180° ferroelectric domain wall parallel to (010) in the polar orthorhombic (Pca2_1) phase of Hf0.5Zr0.5O2, with the tetragonal pattern reversed and the polar layers in register, which is locally Pbca, cations ordered in planes that alternate along c, at +2% biaxial strain across the polar axis | r²SCAN+rVV10 | average hafnium bond length within a domain: 2.164 angstrom | average zirconium bond length within a domain: 2.180 angstrom | mean bond length of Hf at the wall: 2.161 angstrom | mean bond length of Zr at the wall: 2.176 angstrom | mean Hf bond length at the transition state for domain-wall motion: 2.174 angstrom | mean Zr bond length at the transition state for domain-wall motion: 2.178 angstrom
(011) boundary between two Pca21 HfO2 domains whose polarizations differ by 90° and meet head to tail, a twin that exchanges b and c, by the operation (a,c,b) | r²SCAN+rVV10 | average hafnium bond length within a domain: 2.143 angstrom | mean bond length of Hf at the wall: 2.146 angstrom | mean Hf bond length at the transition state for domain-wall motion: 2.152 angstrom